{"compound": "CaAg2MgF6", "space_group": "P21/c", "system": "holes", "method": "HSE06 with spin–orbit coupling", "remark": "The holes are so heavy that they may hop rather than move in bands, which the calculation assumes", "Seebeck coefficient at 900 K (doping 1e+18 per cm³) [μV/K]": 918, "Seebeck coefficient at 900 K (doping 1e+19 per cm³) [μV/K]": 720, "Seebeck coefficient at 900 K (doping 1e+20 per cm³) [μV/K]": 521, "Seebeck coefficient at 900 K (doping 1e+21 per cm³) [μV/K]": 324}